Calculated properties

GGA-PBEsol gives MgY2ScO in P4/mmm an elastic constant C33 of 117.0 GPa, an elastic constant C44 of 61.72 GPa, a Poisson's ratio (Hill average) of 0.253, a longitudinal speed of sound in a polycrystal of 5.700 km/s, a transverse speed of sound in a polycrystal of 3.279 km/s and an elastic Debye temperature of 397.0 K.